TiHf2C2N (P-3m1) by PBEsol (remark: without LO-TO splitting) → highest optical phonon frequency at Γ 668 1/cm
layered RhLiO2 (R-3m), +1.6% axial strain along [11-20] at fixed cross-section by PBEsol (remark: without LO-TO splitting) → highest optical phonon frequency at Γ 499 1/cm